Calculated properties

Compound	Space group	Method	Remark	Result
monoclinic CoNi2Ag3Al6	Pm	r²SCAN+rVV10	doubtful: it includes the strain energy of another functional's geometry	formation enthalpy -0.27 eV/atom
tetragonal Au4Ag4Ge	I4/mmm	DFT-PBEsol	-	volume per atom 16.9 A^3/atom